anisotropic Eliashberg theory in PBEsol predicts that NbNi3 (space group Pmmn) has a superconducting temperature by anisotropic Eliashberg theory of 0.0 K.

anisotropic Eliashberg theory in PBEsol gives ScTi₂N₃ (space group P3̄m1) a superconducting temperature by anisotropic Eliashberg theory of 3.5 K.